DFT results

Q: What does transition-state theory on RPBE//r²SCAN+rVV10 give for the reaction O-SiH2(NEt2)* + H2O → O-SiH(NEt2)(OH)* + H2 (co-reactant's ligand exchange; following O-H* + SiH2(NEt2)2 → O-SiH2(NEt2)* + HNEt2; the grafted Si is bonded to one O of the surface) on (101) surface of α-cristobalite SiO2 with 4.9 Q³ silanols per nm² (1.63 nm² surface cell) (remark: r2SCAN+rVV10 missed its lab check on barriers; a higher saddle may lie on the way)?
A: The log10 of the barrier-crossing rate in s⁻¹ per vacant site from the gas phase at 100 °C and 1 Torr is -16.4, the log10 of the barrier-crossing rate in s⁻¹ per vacant site from the gas phase at 200 °C and 1 Torr is -12.7, the log10 of the barrier-crossing rate in s⁻¹ per vacant site from the gas phase at 300 °C and 1 Torr is -10.4, the log10 of the barrier-crossing rate in s⁻¹ per vacant site from the gas phase at 400 °C and 1 Torr is -8.7, the log10(k/s⁻¹) from the adsorbed state at 100 °C is -9.0 and the log10(k/s⁻¹) from the adsorbed state at 200 °C is -4.7.